Calculated properties

| Compound | Symmetry | Case | Theory | Median v_g of heat-carrying phonons along the direction of lowest κ [km/s] | Median lifetime of the phonons responsible for heat conduction along the hardest heat-flow direction [ps] |
|---|---|---|---|---|---|
| CaYCuTeS2 | #63 | calculated at 300 K | r2SCAN | 1.9 | 17 |
| FeSn2(BO3)2 | #12 | calculated at 300 K | r2SCAN+U+rVV10 | 1.3 | 13 |